First-principles data

At the HSE06 level, La incorporated on the Mo sublattice (La_Mo) in 2H-MoTe2 (P6_3/mmc, hexagonal) shows a closest lanthanum–tellurium distance, charge state -3 of 2.99 Å and a magnitude of the La displacement from its lattice site for defect charge -3 of 0.02 Å.